First-principles data

| Crystal | System | Method | Remark | Distance from Mg to its nearest atom [Å] |
|---|---|---|---|---|
| single Mg interstitial in a-C:H with 36% H content | q = +1, average of the lowest-energy sites of the cells | r2SCAN meta-GGA | this method missed its lab check; the glass is a bond-switching model; charge or spin leaves the guest in some cells | 2.05 |